Computed values

| Crystal | Case | Functional | Remark | Result |
|---|---|---|---|---|
| hydroxylated α-cristobalite SiO2(101) with 4.9 single silanols per nm² | reaction O-SiMe3* + SiCl4 → O-SiCl3* + SiMe3Cl (inhibitor's displacement; following O-H* + SiMe3(NMe2) → O-SiMe3* + HNMe2; the grafted Si is bonded to one O of the surface), surface cell area 1.63 nm² | transition-state theory on rev-vdW-DF2//r2SCAN+rVV10 | not checked against measurements | log10 of the rate constant of crossing the barrier in s⁻¹ (from the adsorbed state, 300 °C) -14.3; log10 of the rate constant of crossing the barrier in s⁻¹ (from the adsorbed state, 400 °C) -10.6 |
| Al(111) at a terrace loading of 0.9 Cl/nm² | etch step *Al + *Cl → AlCl(g) (the Al is an adatom, and takes Cl from the terrace), surface unit cell of 1.10 nm² | transition-state theory on r2SCAN+rVV10 | not checked against measurements; the products lie above the transition state; the saddle may be that of another motion | log10 of the rate constant of crossing the barrier in s⁻¹ (25 °C) 11.5; log10 of the rate constant of crossing the barrier in s⁻¹ (250 °C) 11.9; log10 of the rate constant of crossing the barrier in s⁻¹ (600 °C) 12.1 |
| β-Si3N4(0001) (NH2: 6.0 nm⁻², NH: 6.0 nm⁻²) | etch step (*N)2(*NH)GeF + HF(g) + H2O(g) → (*N)2GeF2···*NH2 + H2O(g) (HF adding across the Ge-N back bond (to *NH), with H2O as the proton's relay; Ge in place of the reacting Si atom), 1.50 nm² supercell | transition-state theory on HSE06-D3(BJ)//r2SCAN+rVV10 | r2SCAN+rVV10 missed its lab check on barriers | log10 of the rate constant of crossing the barrier in s⁻¹ (from the adsorbed state, 25 °C) -6.7; log10 of the rate constant of crossing the barrier in s⁻¹ (from the adsorbed state, 250 °C) 1.3; log10 of the rate constant of crossing the barrier in s⁻¹ (from the adsorbed state, 600 °C) 5.5 |
| otherwise clean Ge0.875Sn0.125(001)-2×1, strained to the lattice of Ge (−1.9%) | reaction H* + H* → H2(g) (recombinative desorption) at neighbouring atoms of two dimers in one row (Ge-H and Ge-H), 2.56 nm² cell | transition-state theory on HSE06-D3(BJ)//r2SCAN+rVV10 | r2SCAN+rVV10 missed its lab check on barriers; a state with two lone dangling bonds may have a lower, spin-polarized form; one random arrangement of the alloy | log10 of the rate constant of crossing the barrier in s⁻¹ (300 °C) 1.2; log10 of the rate constant of crossing the barrier in s⁻¹ (400 °C) 3.0; log10 of the rate constant of crossing the barrier in s⁻¹ (500 °C) 4.3 |
| (2×1)-reconstructed Si0.5Ge0.5(100) surface with each dimer atom terminated by one hydrogen atom | etch step (*Si)GeH3 + *Si-H → *Si + *Si + GeH4(g) (GeH4 leaving, with a neighbour's H; once the site has reacted with 2 H2), at the Ge atom initially coordinated to three H at 1.53, 1.53 and 1.54 Å and one Si at 2.39 Å, breaking the 2.39 Å bond, 1.22 nm² supercell | transition-state theory on RPBE//r2SCAN+rVV10 | r2SCAN+rVV10 missed its lab check on barriers; one random arrangement of the alloy | log10 of the rate constant of crossing the barrier in s⁻¹ (25 °C) -16.6; log10 of the rate constant of crossing the barrier in s⁻¹ (250 °C) -3.5; log10 of the rate constant of crossing the barrier in s⁻¹ (600 °C) 3.5 |
| (001)-(2×1) surface of Si, clean away from the reaction site | reaction CH3* + H* → CH4(g) (recombinative desorption) at facing atoms of two dimer rows (Si-CH3 and Si-H), surface cell area 2.36 nm² | transition-state theory on rev-vdW-DF2//r2SCAN+rVV10 | r2SCAN+rVV10 missed its lab check on barriers; a bare dimer is flat rather than buckled in some state; a state with two lone dangling bonds may have a lower, spin-polarized form | log10 of the rate constant of crossing the barrier in s⁻¹ (400 °C) -5.9; log10 of the rate constant of crossing the barrier in s⁻¹ (600 °C) -1.5; log10 of the rate constant of crossing the barrier in s⁻¹ (800 °C) 1.3; log10 of the rate constant of crossing the barrier in s⁻¹ (1000 °C) 3.2 |
| clean Si(001)-(2×1) with a subsurface P atom under the reaction site | reaction Si2H6(g) → Si2H5* + H* (dissociative adsorption) at the two atoms of one dimer (bare Si and bare Si), surface cell area 2.36 nm² | transition-state theory on HSE06-D3(BJ)//r2SCAN+rVV10 | r2SCAN+rVV10 missed its lab check on barriers; its electronic state is in doubt | log10 of the rate constant of crossing the barrier in s⁻¹ (from the adsorbed state, 800 °C) 10.7; log10 of the rate constant of crossing the barrier in s⁻¹ (from the adsorbed state, 1000 °C) 11.0 |
| amorphous InGaZnO4 with 6.9×10¹⁴ OH/cm² | reaction O-Zr(NEtMe)3* + H2O → O-Zr(NEtMe)2(OH)* + HNEtMe (co-reactant's ligand exchange; following O-H* + Zr(NEtMe)4 → O-Zr(NEtMe)3* + HNEtMe; the grafted Zr is bonded to one O and one OH of the surface), surface cell area 1.16 nm² | transition-state theory on rev-vdW-DF2//r2SCAN+rVV10 | r2SCAN+rVV10 missed its lab check on barriers; a barrierless path may exist; a lower path may exist; one patch of a glass that a learned potential made | log10 of the rate constant of crossing the barrier in s⁻¹ (from the adsorbed state, 100 °C) 9.8; log10 of the rate constant of crossing the barrier in s⁻¹ (from the adsorbed state, 200 °C) 10.4; log10 of the rate constant of crossing the barrier in s⁻¹ (from the adsorbed state, 300 °C) 10.7; log10 of the rate constant of crossing the barrier in s⁻¹ (from the adsorbed state, 400 °C) 11.0 |
| alpha-AlF3 (01-12), 5-fold coordinated site | ligand transfer F* + SiCl2(CH3)2 → Cl* + SiFCl(CH3)2, which hands Cl to a top Al atom (originally bonded to 5 F), surface unit cell of 1.92 nm² | transition-state theory on ωB97M-V//r2SCAN+rVV10 | r2SCAN+rVV10 missed its lab check on barriers; the products lie above the transition state | log10 of the rate constant of crossing the barrier in s⁻¹ (from the adsorbed state, 150 °C) 8.1; log10 of the rate constant of crossing the barrier in s⁻¹ (from the adsorbed state, 250 °C) 8.8; log10 of the rate constant of crossing the barrier in s⁻¹ (from the adsorbed state, 350 °C) 9.3 |
| Ge(001)-(2×1):H surface, apart from the reacting sites | reaction Cl* + H* → HCl(g) (recombinative desorption) with one atom from each of two neighbouring top atoms that aren't dimerised (GeH-Cl and SnH-H), surface cell area 2.56 nm² | transition-state theory on r2SCAN+rVV10 | this method missed its lab check on barriers; a lower path may exist | log10 of the rate constant of crossing the barrier in s⁻¹ (300 °C) -0.9; log10 of the rate constant of crossing the barrier in s⁻¹ (400 °C) 1.2; log10 of the rate constant of crossing the barrier in s⁻¹ (500 °C) 2.8 |
| Mo(110) at a terrace loading of 3.6 F/nm² | etch step *MoF3 + *F → MoF4(g) (the Mo is an adatom, and takes F from the terrace), surface unit cell of 1.12 nm² | transition-state theory on r2SCAN+rVV10 | not checked against measurements; a structure isn't fully relaxed; the products lie above the transition state | log10 of the rate constant of crossing the barrier in s⁻¹ (25 °C) 5.2; log10 of the rate constant of crossing the barrier in s⁻¹ (250 °C) 8.5; log10 of the rate constant of crossing the barrier in s⁻¹ (600 °C) 10.2 |
| hydroxylated α-Al2O3(0001) with 15.3 bridging OH/nm² | reaction O-H* + O-SiCl3* → (O)2SiCl2* + HCl (later ligand exchange; following O-H* + SiCl4 → O-SiCl3* + HCl; the grafted Si is bonded to one O of the surface), surface cell area 1.37 nm² | transition-state theory on r2SCAN+rVV10 | this method missed its lab check on barriers; the products lie above the transition state | log10 of the rate constant of crossing the barrier in s⁻¹ (100 °C) 4.8; log10 of the rate constant of crossing the barrier in s⁻¹ (200 °C) 6.2; log10 of the rate constant of crossing the barrier in s⁻¹ (300 °C) 7.2; log10 of the rate constant of crossing the barrier in s⁻¹ (400 °C) 7.9 |
| AlN(10-10), with one NH2 on each top Al and one H on each top N | reaction N-AlMeCl* + NH2 → N-AlCl(CH2)* + NH3 (hydrogen abstraction by a radical; following N-H* + AlMe2Cl → N-AlMeCl* + CH4; the grafted Al is bonded to one N and one NH2 of the surface), 0.93 nm² cell | transition-state theory on HSE06-D3(BJ)//r2SCAN+rVV10 | not checked against measurements | log10 of the rate constant of crossing the barrier in s⁻¹ (from the adsorbed state, 300 °C) 9.9 |
| GaN (10-10) surface, otherwise clean | reaction CH3* + H* → CH4(g) (recombinative desorption) at two bonded surface atoms (Ga-CH3 and N-H), surface cell area 1.32 nm² | transition-state theory on ωB97M-V//r2SCAN+rVV10 | r2SCAN+rVV10 missed its lab check on barriers | log10 of the rate constant of crossing the barrier in s⁻¹ (700 °C) -0.1; log10 of the rate constant of crossing the barrier in s⁻¹ (900 °C) 2.1; log10 of the rate constant of crossing the barrier in s⁻¹ (1100 °C) 3.7 |
| clean InP(001) with the (2×4) mixed-dimer reconstruction | reaction Ga(C2H5)3(g) → Ga(C2H5)2* + C2H5* (dissociative adsorption; Ga(C2H5)2 goes to the P atom and C2H5 to the In atom) at the two atoms of one dimer (bare In and bare P), surface cell area 2.77 nm² | transition-state theory on r2SCAN+rVV10 | this method missed its lab check on barriers; a lower path may exist | log10 of the rate constant of crossing the barrier in s⁻¹ (from the adsorbed state, 400 °C) 9.2; log10 of the rate constant of crossing the barrier in s⁻¹ (from the adsorbed state, 550 °C) 9.9; log10 of the rate constant of crossing the barrier in s⁻¹ (from the adsorbed state, 700 °C) 10.4 |
| hydroxylated wurtzite ZnO(0001) with 5.6 bridging OH/nm² | reaction O-ZnEt* → O-ZnH* + CH2=CH2 (β-hydride elimination; following O-H* + ZnEt2 → O-ZnEt* + C2H6; the grafted Zn is bonded to one O and one OH of the surface), surface cell area 1.08 nm² | transition-state theory on RPBE//r2SCAN+rVV10 | not checked against measurements; the polar slab has an unscreened field | log10 of the rate constant of crossing the barrier in s⁻¹ (100 °C) -9.9; log10 of the rate constant of crossing the barrier in s⁻¹ (200 °C) -5.3; log10 of the rate constant of crossing the barrier in s⁻¹ (300 °C) -2.2; log10 of the rate constant of crossing the barrier in s⁻¹ (400 °C) 0.0 |
| Ru(0001) with 1.0 Cl per nm² on its terrace | etch step *RuO3 + *Cl → RuO3Cl(g) (the Ru is an adatom, and takes Cl from the terrace), 1.01 nm² cell | transition-state theory on RPBE//r2SCAN+rVV10 | not checked against measurements; a higher saddle may lie on the way; a lower path may exist; a structure isn't fully relaxed; the products lie above the transition state | log10 of the rate constant of crossing the barrier in s⁻¹ (25 °C) -6.9; log10 of the rate constant of crossing the barrier in s⁻¹ (250 °C) 1.8; log10 of the rate constant of crossing the barrier in s⁻¹ (600 °C) 6.5 |
| otherwise clean 2×1-reconstructed Si0.25Ge0.75(001) | reaction H* + H* → H2(g) (recombinative desorption) at the two atoms of one dimer (Si-H and Si-H), surface cell area 2.51 nm² | transition-state theory on RPBE//r2SCAN+rVV10 | r2SCAN+rVV10 missed its lab check on barriers; one random arrangement of the alloy | log10 of the rate constant of crossing the barrier in s⁻¹ (300 °C) -5.8; log10 of the rate constant of crossing the barrier in s⁻¹ (400 °C) -2.9; log10 of the rate constant of crossing the barrier in s⁻¹ (500 °C) -0.8 |
| Au(111) with 3.4 Cl per nm² on its terrace | etch step *AuCl2 + *Cl → AuCl3(g) (the Au is an adatom, and takes Cl from the terrace), 1.16 nm² cell | transition-state theory on rev-vdW-DF2//r2SCAN+rVV10 | not checked against measurements; the products lie above the transition state; the saddle may be that of another motion | log10 of the rate constant of crossing the barrier in s⁻¹ (from the start of the path, 25 °C) -4.5; log10 of the rate constant of crossing the barrier in s⁻¹ (from the start of the path, 250 °C) 2.6; log10 of the rate constant of crossing the barrier in s⁻¹ (from the start of the path, 600 °C) 6.3 |
| hydroxylated β-Ga2O3(010) with 5.8 terminal and 5.8 bridging OH/nm² | reaction OH* + aniline → NHPh* + H2O (surface group's replacement), surface cell area 1.37 nm² | transition-state theory on rev-vdW-DF2//r2SCAN+rVV10 | not checked against measurements; a higher saddle may lie on the way; the barrier may be largely the molecule's release from another site; the products lie above the transition state | log10 of the rate constant of crossing the barrier in s⁻¹ (from the adsorbed state, 100 °C) 1.2; log10 of the rate constant of crossing the barrier in s⁻¹ (from the adsorbed state, 200 °C) 3.7; log10 of the rate constant of crossing the barrier in s⁻¹ (from the adsorbed state, 300 °C) 5.4; log10 of the rate constant of crossing the barrier in s⁻¹ (from the adsorbed state, 400 °C) 6.5 |
| W(110) at a terrace loading of 8.0 F/nm² | etch step *WO2F + *F → WO2F2(g) (the W is an adatom, and takes F from the terrace), surface unit cell of 1.13 nm² | transition-state theory on RPBE//r2SCAN+rVV10 | not checked against measurements; the products lie above the transition state; the saddle may be that of another motion | log10 of the rate constant of crossing the barrier in s⁻¹ (from the start of the path, 25 °C) 10.2; log10 of the rate constant of crossing the barrier in s⁻¹ (from the start of the path, 250 °C) 11.4; log10 of the rate constant of crossing the barrier in s⁻¹ (from the start of the path, 600 °C) 12.0 |
| amorphous HfO2 with 6.7 F per nm² | ligand transfer F* + HCl → Cl* + HF, which hands Cl to a top Hf atom (originally bonded to 5 F and 1 O), 1.19 nm² cell | transition-state theory on ωB97M-V//r2SCAN+rVV10 | r2SCAN+rVV10 missed its lab check on barriers; a lower path may exist; a more strongly bound state lies off this path; one patch of a glass that a learned potential made; the barrier may be largely the molecule's release from another site; the products lie above the transition state; the surface is metastable, as it has a lower form | log10 of the rate constant of crossing the barrier in s⁻¹ (from the adsorbed state, 150 °C) 6.0; log10 of the rate constant of crossing the barrier in s⁻¹ (from the adsorbed state, 250 °C) 7.4; log10 of the rate constant of crossing the barrier in s⁻¹ (from the adsorbed state, 350 °C) 8.3 |
| Nb(110) at a terrace loading of 3.3 F/nm² | etch step *NbOF + *F → NbOF2(g) (the Nb is an adatom, and takes F from the terrace), surface unit cell of 1.23 nm² | transition-state theory on rev-vdW-DF2//r2SCAN+rVV10 | not checked against measurements; a higher saddle may lie on the way; its electronic state is in doubt; the products lie above the transition state | log10 of the rate constant of crossing the barrier in s⁻¹ (25 °C) 3.8; log10 of the rate constant of crossing the barrier in s⁻¹ (250 °C) 7.9; log10 of the rate constant of crossing the barrier in s⁻¹ (600 °C) 10.0 |
| hydroxylated monoclinic ZrO2(001), with 7.5 bridging OH per nm² | reaction O-H* + AlMe2(OiPr) → O-AlMe(OiPr)* + CH4 (first ligand exchange), 1.07 nm² cell | transition-state theory on RPBE//r2SCAN+rVV10 | r2SCAN+rVV10 missed its lab check on barriers | log10 of the rate constant of crossing the barrier in s⁻¹ (from the adsorbed state, 100 °C) 5.7; log10 of the rate constant of crossing the barrier in s⁻¹ (from the adsorbed state, 200 °C) 7.2; log10 of the rate constant of crossing the barrier in s⁻¹ (from the adsorbed state, 300 °C) 8.2; log10 of the rate constant of crossing the barrier in s⁻¹ (from the adsorbed state, 400 °C) 8.8 |
| unpassivated Rh(111) surface | reaction SiH2Cl* → SiH2* + Cl* (further dissociation; following SiH2Cl2 → SiH2Cl* + Cl*; the grafted Si is bonded to three Rh of the surface), surface cell area 0.99 nm² | transition-state theory on rev-vdW-DF2//r2SCAN+rVV10 | not checked against measurements; its electronic state is in doubt; r2SCAN+rVV10's magnetism here may be an artefact | log10 of the rate constant of crossing the barrier in s⁻¹ (from the start of the path, 100 °C) 11.9 |
| H-covered Si(001)-2×1 with unrebonded SB steps | reaction Cl(g) + H* → HCl(g) (abstraction by a radical) at a surface Si atom at a step's edge, 4.73 nm² cell | transition-state theory on RPBE//r2SCAN+rVV10 | r2SCAN+rVV10 missed its lab check on barriers; a barrierless path may exist; an electron probably moves on adsorption; other bonds change too; the surface has already gained unpaired spins | log10 of the rate constant of crossing the barrier in s⁻¹ (from the adsorbed state, 400 °C) 7.6; log10 of the rate constant of crossing the barrier in s⁻¹ (from the adsorbed state, 600 °C) 9.1; log10 of the rate constant of crossing the barrier in s⁻¹ (from the adsorbed state, 800 °C) 10.1; log10 of the rate constant of crossing the barrier in s⁻¹ (from the adsorbed state, 1000 °C) 10.7 |
| AlAs (110) surface, otherwise clean | reaction C2H5* → H* + C2H4(g) (β-hydride elimination; the group's β H atom goes to a surface As atom that is bonded to its site) at two bonded surface atoms (Al-C2H5 and bare As), surface cell area 1.36 nm² | transition-state theory on r2SCAN+rVV10 | not checked against measurements; the products lie above the transition state | log10 of the rate constant of crossing the barrier in s⁻¹ (400 °C) 3.5; log10 of the rate constant of crossing the barrier in s⁻¹ (550 °C) 5.2; log10 of the rate constant of crossing the barrier in s⁻¹ (700 °C) 6.4 |
| clean (110) surface of InP | reaction Ga (adatom) + In (top layer) → Ga (top layer) + In (adatom) (an adatom's exchange into the top layer), surface cell area 1.47 nm² | transition-state theory on RPBE//r2SCAN+rVV10 | not checked against measurements | log10 of the rate constant of crossing the barrier in s⁻¹ (400 °C) 4.4; log10 of the rate constant of crossing the barrier in s⁻¹ (550 °C) 5.8; log10 of the rate constant of crossing the barrier in s⁻¹ (700 °C) 6.8 |
| hydroxylated bixbyite In2O3(111), with 3.4 bridging OH per nm² | reaction OH* + MeSO3H → O3SMe* + H2O (surface group's replacement), 1.78 nm² cell | transition-state theory on HSE06-D3(BJ)//r2SCAN+rVV10 | not checked against measurements; a barrierless path may exist; a higher saddle may lie on the way; a lower path may exist; the product isn't quite the equation's; the products lie above the transition state; the saddle covers only a later part of the step | log10 of the rate constant of crossing the barrier in s⁻¹ (from the start of the path, 100 °C) 10.9; log10 of the rate constant of crossing the barrier in s⁻¹ (from the start of the path, 200 °C) 11.3; log10 of the rate constant of crossing the barrier in s⁻¹ (from the start of the path, 300 °C) 11.6; log10 of the rate constant of crossing the barrier in s⁻¹ (from the start of the path, 400 °C) 11.8 |
| H-covered GaN(0001), with one In atom in the nearest like top site that isn't bonded to the site | reaction H* + H* → H2(g) (recombinative desorption) at two neighbouring top atoms (Ga-H and Ga-H), H on three top atoms in four, 1.05 nm² cell | transition-state theory on r2SCAN+rVV10 | this method missed its lab check on barriers | log10 of the rate constant of crossing the barrier in s⁻¹ (700 °C) 1.4; log10 of the rate constant of crossing the barrier in s⁻¹ (900 °C) 3.7; log10 of the rate constant of crossing the barrier in s⁻¹ (1100 °C) 5.3 |